DFT results

Task: estimate the PBE0-D3(BJ)//ωB97X-D3(BJ) result for gaseous SiCl(NH2)2 (name: diamidochlorosilicon) (remark: not checked against measurements).
Answer: vertical IE 7.84 eV, adiabatic ionisation energy 6.26 eV, vertical first electron affinity 0.56 eV, electron affinity (adiabatic) 1.42 eV and E(neutral) − E(anion) at the anion's equilibrium geometry 2.64 eV

Q: What does ωB97M-V//ωB97X-D3(BJ) give for gaseous SiFCl2Br (name: bromodichlorofluorosilane)?
A: The vertical IE is 11.43 eV and the adiabatic ionisation energy is 11.01 eV.

Q: What does ωB97M-V//ωB97X-D3(BJ) give for gaseous SiHEt3 (name: triethylsilane) (remark: not checked against measurements)?
A: The vertical IE is 9.89 eV and the adiabatic ionisation energy is 8.91 eV.

Q: What does ωB97M-V//ωB97X-D3(BJ) give for gaseous Rh(acac)(CO) (name: (acetylacetonato)(carbonyl)rhodium) (remark: not checked against measurements)?
A: The vertical IE is 7.68 eV, the adiabatic ionisation energy is 7.45 eV, the vertical first electron affinity is 0.88 eV and the electron affinity (adiabatic) is 1.44 eV.

Q: What does ωB97M-V//ωB97X-D3(BJ) give for gaseous SnMe2(tBu) (name: (tert-butyl)dimethyltin) (remark: not checked against measurements)?
A: The vertical IE is 6.99 eV, the adiabatic ionisation energy is 6.17 eV, the vertical first electron affinity is 1.04 eV, the electron affinity (adiabatic) is 1.67 eV and the E(neutral) − E(anion) at the anion's equilibrium geometry is 2.05 eV.

Task: estimate the CCSD(T)//ωB97X-D3(BJ) result for gaseous Si2H5 (name: disilanyl radical) (remark: not checked against measurements).
Answer: vertical IE 8.31 eV, vertical first electron affinity 1.20 eV, electron affinity (adiabatic) 1.82 eV and E(neutral) − E(anion) at the anion's equilibrium geometry 2.45 eV

Task: estimate the ωB97M-V//ωB97X-D3(BJ) result for gaseous SO2Cl (name: chlorodioxosulfur) (remark: not checked against measurements).
Answer: vertical IE 11.05 eV, adiabatic ionisation energy 9.90 eV, vertical first electron affinity 3.19 eV and E(neutral) − E(anion) at the anion's equilibrium geometry 4.67 eV

Q: What does ωB97M-V//ωB97X-D3(BJ) give for gaseous NiF(dmap) (name: (1-dimethylamino-2-propoxo)fluoronickel) (remark: not checked against measurements; spin-contaminated)?
A: The vertical IE is 8.97 eV.

Task: estimate the B2GP-PLYP-D3(BJ)//ωB97X-D3(BJ) result for gaseous C6F6 (name: hexafluorobenzene).
Answer: vertical IE 10.15 eV, adiabatic ionisation energy 9.77 eV and electron affinity (adiabatic) 0.43 eV

Task: estimate the r²SCAN-D4//ωB97X-D3(BJ) result for gaseous SiMe3(NHSiMe3) (name: hexamethyldisilazane (HMDS)) (remark: not checked against measurements).
Answer: vertical IE 8.22 eV and adiabatic ionisation energy 7.94 eV

Task: estimate the CCSD(T)//ωB97X-D3(BJ) result for gaseous SiH2(iBu) (name: dihydrido(isobutyl)silicon) (remark: not checked against measurements).
Answer: vertical IE 7.91 eV, adiabatic ionisation energy 6.78 eV, vertical first electron affinity 0.65 eV and E(neutral) − E(anion) at the anion's equilibrium geometry 1.75 eV

Task: estimate the CCSD(T)//ωB97X-D3(BJ) result for gaseous SnMe2Br2 (name: dibromodimethyltin) (remark: not checked against measurements).
Answer: vertical IE 10.06 eV, adiabatic ionisation energy 9.52 eV, electron affinity (adiabatic) 1.29 eV and E(neutral) − E(anion) at the anion's equilibrium geometry 2.78 eV

Q: What does r²SCAN-D4//ωB97X-D3(BJ) give for gaseous IrOF4 (name: tetrafluorooxoiridium) (remark: not checked against measurements)?
A: The vertical IE is 11.33 eV, the adiabatic ionisation energy is 11.01 eV, the vertical first electron affinity is 3.30 eV, the electron affinity (adiabatic) is 4.15 eV and the E(neutral) − E(anion) at the anion's equilibrium geometry is 4.41 eV.

Q: What does B2GP-PLYP-D3(BJ)//ωB97X-D3(BJ) give for gaseous SnHEt3 (name: triethylhydridotin) (remark: not checked against measurements)?
A: The vertical IE is 8.99 eV and the adiabatic ionisation energy is 8.15 eV.

Task: estimate the PBE0-D3(BJ)//ωB97X-D3(BJ) result for gaseous Mo(MeCp)2 (name: bis(methylcyclopentadienyl)molybdenum).
Answer: vertical IE 5.74 eV and adiabatic ionisation energy 5.65 eV

Task: estimate the ωB97M-V//ωB97X-D3(BJ) result for gaseous IrH(CO)4 (name: tetracarbonylhydridoiridium) (remark: not checked against measurements).
Answer: vertical IE 8.99 eV, adiabatic ionisation energy 8.08 eV, electron affinity (adiabatic) 0.46 eV and E(neutral) − E(anion) at the anion's equilibrium geometry 1.67 eV

Task: estimate the B2GP-PLYP-D3(BJ)//ωB97X-D3(BJ) result for gaseous ClO2F (name: fluorodioxochlorine) (remark: not checked against measurements).
Answer: vertical IE 13.01 eV, adiabatic ionisation potential (AIP) for forming the cation as weakly bound fragments 12.31 eV, vertical first electron affinity 0.16 eV, adiabatic EA (large bond elongation in the anion) 2.41 eV and vertical detachment energy (VDE) of the highly stretched anion 4.22 eV

Task: estimate the ωB97M-V//ωB97X-D3(BJ) result for gaseous InCpMe2 (name: (cyclopentadienyl)dimethylindium) (remark: not checked against measurements).
Answer: vertical IE 7.99 eV, adiabatic ionisation energy 7.42 eV, adiabatic EA with rearrangement of the anion 0.53 eV and vertical electron detachment energy of the rearranged anion 1.53 eV

Task: estimate the ωB97M-V//ωB97X-D3(BJ) result for gaseous WO2Me (name: methyldioxotungsten) (remark: not checked against measurements).
Answer: vertical IE 9.21 eV, adiabatic ionisation energy 8.72 eV, vertical first electron affinity 1.77 eV, electron affinity (adiabatic) 1.99 eV and E(neutral) − E(anion) at the anion's equilibrium geometry 2.24 eV

Task: estimate the PBE0-D3(BJ)//ωB97X-D3(BJ) result for gaseous ZrCl3 (name: zirconium trichloride).
Answer: vertical IE 8.06 eV

Q: What does PBE0-D3(BJ)//ωB97X-D3(BJ) give for gaseous Zr(OEt)4 (name: tetraethoxozirconium) (remark: not checked against measurements)?
A: The vertical IE is 8.81 eV and the adiabatic ionisation energy is 8.53 eV.

Q: What does PBE0-D3(BJ)//ωB97X-D3(BJ) give for gaseous Sn(CH2SiMe3)Cl3 (name: trichloro(trimethylsilylmethyl)tin) (remark: not checked against measurements)?
A: The vertical IE is 9.98 eV, the vertical first electron affinity is 0.40 eV, the electron affinity (adiabatic) is 1.79 eV and the E(neutral) − E(anion) at the anion's equilibrium geometry is 3.27 eV.

Q: What does ωB97M-V//ωB97X-D3(BJ) give for gaseous CrOCl2 (name: dichlorooxochromium) (remark: not checked against measurements; spin-contaminated)?
A: The vertical IE is 10.96 eV and the E(neutral) − E(anion) at the anion's equilibrium geometry is 3.49 eV.

Q: What does r²SCAN-D4//ωB97X-D3(BJ) give for gaseous CFBr (name: bromofluoromethylene) (remark: this method's mean absolute error is over its lab check's limit)?
A: The vertical IE is 10.30 eV.

Task: estimate the r²SCAN-D4//ωB97X-D3(BJ) result for gaseous SnMe3(SiH3) (name: trimethyl(silyl)tin) (remark: not checked against measurements).
Answer: vertical IE 8.93 eV and adiabatic ionisation energy 8.14 eV

Task: estimate the B2GP-PLYP-D3(BJ)//ωB97X-D3(BJ) result for gaseous RhCp(OH2) (name: aqua(cyclopentadienyl)rhodium) (remark: not checked against measurements; spin-contaminated).
Answer: vertical IE 6.12 eV

Task: estimate the B2GP-PLYP-D3(BJ)//ωB97X-D3(BJ) result for gaseous InMe2(NH2) (name: amidodimethylindium) (remark: not checked against measurements).
Answer: vertical IE 8.74 eV, adiabatic ionisation energy 7.99 eV, electron affinity (adiabatic) 0.17 eV and E(neutral) − E(anion) at the anion's equilibrium geometry 0.87 eV

Q: What does ωB97M-V//ωB97X-D3(BJ) give for gaseous Ni(CO)3(NMe3) (name: tricarbonyl(trimethylamine)nickel) (remark: not checked against measurements; the double hybrid and the other functionals disagree)?
A: The vertical IE is 7.19 eV and the adiabatic ionisation energy is 6.55 eV.

Task: estimate the B2GP-PLYP-D3(BJ)//ωB97X-D3(BJ) result for gaseous Co(MeCp)(CO) (name: carbonyl(methylcyclopentadienyl)cobalt) (remark: spin-contaminated).
Answer: vertical IE 7.81 eV

Task: estimate the CCSD(T)//ωB97X-D3(BJ) result for gaseous ZrH2 (name: zirconium dihydride) (remark: not checked against measurements).
Answer: vertical IE 7.02 eV, adiabatic ionisation energy 6.97 eV, electron affinity (adiabatic) 0.86 eV and E(neutral) − E(anion) at the anion's equilibrium geometry 0.88 eV

Task: estimate the CCSD(T)//ωB97X-D3(BJ) result for gaseous AsF (name: arsenic monofluoride) (remark: not checked against measurements).
Answer: vertical IE 9.42 eV, adiabatic ionisation energy 9.33 eV, vertical first electron affinity 0.88 eV, electron affinity (adiabatic) 0.98 eV and E(neutral) − E(anion) at the anion's equilibrium geometry 1.07 eV

Q: What does B2GP-PLYP-D3(BJ)//ωB97X-D3(BJ) give for gaseous Zn(OiPr) (name: isopropoxozinc) (remark: not checked against measurements)?
A: The vertical IE is 8.16 eV, the vertical first electron affinity is 1.39 eV, the electron affinity (adiabatic) is 1.66 eV and the E(neutral) − E(anion) at the anion's equilibrium geometry is 1.93 eV.